Calculated properties

rev-vdW-DF2 predicts that Al2CuTi (110) (space group P4/mmm, No. 123) (8.1 Å thick film) has a density of states within about 0.2 eV of the Fermi level of 0.572 states/eV per atom.

PBEsol gives ordered Hf0.4Ti0.6N (001) (space group Immm, No. 71) (7.6 Å thick film) a surface energy of 3.2 J/m².

PBE predicts that the (110) surface of MoNiSi (space group F-43m) (4.0 Å film) has a net moment of 0.0 μB per atom.

r2SCAN predicts that a neutral Al-on-La antisite in LaYAl2O6 (space group R32) (40-atom cell, from the pure elements) (remark: doubtful: it includes the strain energy of another functional's geometry) has a defect formation energy of 5.0 eV.

GFN1-xTB (tight binding) gives a 2D sheet of PtS7SeZr3 (remark: doubtful: the cell and its end members may not have kept one structure) an energy of mixing from Pt4SeS7 and Zr4SeS7 as such sheets of -100.3 meV/atom.

PET-OMat-S (machine-learned potential) predicts that IrNi4PdSi8Zr2 (space group Pm, No. 6) has a shear modulus (Hill average) of 54.81 GPa, a Young's modulus (Hill average) of 146.0 GPa, a highest zone-centre vibration of the computed cell of 438.3 cm⁻¹, an energy of mixing from ZrPdNi2Si4 and ZrIrNi2Si4 in the Pm structure of -3.408 meV/atom, a Poisson's ratio (Hill average) of 0.332 and a longitudinal speed of sound in a polycrystal of 5.657 km/s.

PBEsol predicts that the (11-20) surface of Ga2PSb (space group P3m1) (4.1 Å film) has an ionization potential of 5.4 eV.

PBEsol predicts that Ga_Si (site 4 of 6) in ordered Sn0.25Ge0.375Si0.375 (space group P1, No. 1) (substituted fraction x = 1/12) has a lattice constant a of 4.094 Å, a lattice constant b of 7.117 Å, a lattice constant c of 13.62 Å, a mean distance from the doped site to its 4 nearest neighbours of 2.466 Å and a change in volume per atom of 0.229 %.

PET-OMAD-S (machine-learned potential) gives Si5CGe4 (space group R3m) a shear modulus (Hill average) of 48.01 GPa, a Young's modulus (Hill average) of 121.8 GPa, an elastic constant C11 of 148.0 GPa, an elastic constant C12 of 55.36 GPa, an elastic constant C13 of 48.30 GPa and an elastic constant C33 of 191.6 GPa.

r2SCAN predicts that a (001)-oriented surface of anhydrite (CaO4S) (space group Cmcm, No. 63) (10.5 Å thick film) has a calculated band gap of 6.3 eV.

r2SCAN predicts that Mn substituting for Fe in FeCoNi2B4 (space group Pm) (1 in 4) has a substitution energy of -0.2 eV.

PBEsol gives C2SiV (space group R3m, No. 160) a density of states within about 0.2 eV of the Fermi level of 0.525 states/eV per atom and a mean Fermi velocity of 2.610 10⁵ m/s.